DFT results

DFT-PBE run on Ta2WSi6 (C222), (001) surface, 6.6 Å film finished: density of states within about 0.2 eV of the Fermi level = 0.798 states/eV per atom
DFT-PBE run on Ni2Cu3, thin (001)-oriented layer, thickness ≈ 12 Å, indexed as {110} in the underlying cubic cell, Ag substituted for the outermost Cu (remark: doubtful) finished: density of states within about 0.2 eV of the Fermi level = 0.808 states/eV per atom